| compound | symmetry | system | method | remark | result |
|---|---|---|---|---|---|
| Mg at the Σ9 (221)[1-10] symmetric tilt grain boundary in fcc Rh | - | most stable site, one solute atom per 0.87 nm² | DFT (r2SCAN) | - | shortest Mg-Rh distance from the solute 2.69 Å; Bader charge of the Mg solute 1.62 e; Voronoi volume of the Mg solute 14.2 Å³ |
| the reaction Ru(acac)3* → Ru(CH3C(O)CHC(CH2)O)(acac)2* + H* on Ru(0001) precovered with 15.7 Si per nm² | - | 1.59 nm² cell, acac: acetylacetonate | optB88-vdW//rev-vdW-DF2 | this method puts whole depositions too far uphill; the search may have missed a lower arrangement of the layer | reaction energy (each species adsorbed separately) -2.16 eV |
| non-crystalline Y2Si2O7 | - | reaction Y-O + NH3 → Y-NH2 + H-O of one molecule with one Y-O bond, mean over 3 typical bonds | r2SCAN+rVV10 | this method missed its lab check on reaction energies; a learned potential made the glass; the search is unsure in glasses with a metal; at some sites the attacked bond doesn't fully break | reaction energy (from the free gas and the empty glass, negative if favourable) 1.51 eV |
| tetragonal SrTiO3 | - | Hg_{Ti}, charge -2, atom: Ti with 6 O at 1.80 to 2.03 Å, 3.9 Å from the defect | r2SCAN ΔSCF | such values missed their lab check, which had only other elements | core-level Ti 2p binding-energy shift (relative to the perfect crystal) -0.34 eV; initial-state part of the Ti 2p shift (relative to the perfect crystal) -0.37 eV; final-state (screening) part of the Ti 2p shift (relative to the perfect crystal) 0.03 eV |
| gas-phase dissociation AsMe2(OSiMe3)⁻ (in loosely held pieces) → AsMe(OSiMe3) + CH3⁻ | - | - | ωB97M-V//ωB97X-D3(BJ) | not checked against measurements; the ion is at best metastable | dissociation energy at 0 K 2.37 eV |
| Pb2ZrTiO6 | R3m | Ir on Ti's site | DD-RSH-CAM | - | distance from the Ir atom to its nearest neighbour, O (charge -5) 1.98 Å; displacement of the Ir atom from the lattice site (charge -5) 1.25 Å |
| otherwise H-covered diamond(111) | - | reaction NH2* → NH* + H* (decomposition of an adsorbed fragment; the group's H moves to a surface C atom that is two bonds from its site) at two neighbouring top atoms (C-NH2 and bare C), 0.88 nm² cell | transition-state theory on rev-vdW-DF2//r2SCAN+rVV10 | r2SCAN+rVV10 missed its lab check on barriers | log10 of the rate constant of crossing the barrier in s⁻¹ (700 °C) 7.4; log10 of the rate constant of crossing the barrier in s⁻¹ (900 °C) 8.4; log10 of the rate constant of crossing the barrier in s⁻¹ (1100 °C) 9.0 |
| CH3O* on CO-precovered Ir(111), 3.9 CO nm⁻² | - | 1.03 nm² cell | rev-vdW-DF2 | - | net Bader charge on the adsorbate -0.37 e; work function change on adsorption -0.37 eV; highest harmonic wavenumber of the adsorbate 3011 cm-1 |
| baddeleyite-type HfO2 | - | W_{Hf}–Sc_{Hf} center, charge +2, spin 1/2, about C1 symmetry, nucleus: Sc with 7 O at 2.09 to 2.30 Å, part of the defect, 2.18 Å from the atom with the most spin | hybrid DFT (HSE06) | - | net spin on the atom (in its Voronoi cell) -0.007 electrons; net s spin on the atom (in its PAW sphere) -0.001 electrons; net p spin on the atom (in its PAW sphere) -0.002 electrons; net d spin on the atom (in its PAW sphere) -0.007 electrons |
| OH/H-terminated Si(100)-(2×1) (one of each per dimer, all OH on the same side of the dimer row) | - | band of the Si-H stretch of SiH bonded to three Si (one mode per cell) at the reacting site after the step O-H* + O-HfCl3* → (O)2HfCl2* + HCl (earlier: HfCl4 binds at O-H and loses Cl as HCl), 1.2 nm² cell | r2SCAN+rVV10 | the product may have lower forms | mean length of the stretching bonds 1.494 Å; Cartesian force constant between the bond's two atoms (along the bond) 16.0 eV/Å² |
| Pd(001)/wz-AlN(0001)/Pd(001) heterostructure under short-circuit conditions | - | 8 cation planes thick, fcc Pd strained to fit the film, abrupt single-domain model, planes counted from the interface that the polarization points away from | r2SCAN+rVV10 | not checked against measurements | mean cation Bader charge in cation plane 1 2.39 e; mean cation Bader charge in cation plane 2 2.39 e; mean cation Bader charge in cation plane 3 2.40 e; mean cation Bader charge in cation plane 4 2.40 e; mean cation Bader charge in cation plane 5 2.40 e; mean cation Bader charge in cation plane 6 2.40 e |
| pristine W(110) | - | band of the Mo-F stretch of F bonded to Mo and W (mixed with the W-F stretch of F bonded to Mo and W; 2 modes per cell) at the reacting site after the step MoF6 → MoF5* + F*, 1.1 nm² cell | DFT-PBEsol | not checked against measurements; the product may have lower forms | infrared intensity (per cell, field normal to the surface) 5.1 km/mol |